Formula	Case	Theory	Remark	ΔBE(Hf 4f7/2) vs. the substrate peak [eV]
OH-terminated m-HfO2(-111) (terminal OH: 2.3 nm⁻², bridging OH: 2.3 nm⁻²)	surface Hf atom (bonded to 7 O; 1.8 Å below the adsorbate-free surface's top heavy atom) beside reacted CF3COOH (split into C2F3O2 (on Hf) and H (on O)), surface coverage 0.76 nm⁻²	PBEsol ΔSCF on r2SCAN+rVV10 geometries	its lab check passed, but had no case like this; other products may be lower; less sure for a transition metal in a compound	0.16